First-principles data

GGA-PBEsol run on Al2ZnS4 (space group P-42m) finished: formation energy = -1.01 eV atom⁻¹
r2SCAN+SOC run on ordered Sn0.5Ge0.3Si0.2 (space group Cm) (remark: doubtful: it includes the strain energy of another functional's geometry) finished: formation energy = 0.08 eV atom⁻¹
r2SCAN+D3(BJ)+SOC run on Rb3FrBr4 (space group Cmmm) finished: formation energy = -2.13 eV atom⁻¹
PBEsol+D3 run on Mg2Cd2S3Se (space group P3m1) finished: formation energy = -1.04 eV atom⁻¹
AM05 run on Cu3Ni (space group Pmmm) finished: formation energy = 0.02 eV atom⁻¹
PET-OMAD-S (machine-learned potential) run on Sc2SrS2Se2 (space group Cccm) finished: formation energy = -1.75 eV atom⁻¹
SevenNet-l3i5 (machine-learned potential) run on MgNi2FeN (space group P4/mmm) finished: formation energy = -0.24 eV atom⁻¹
PET-MAD-S 1.6 (machine-learned potential) run on CuPtYLa (space group Amm2) finished: formation energy = -0.79 eV atom⁻¹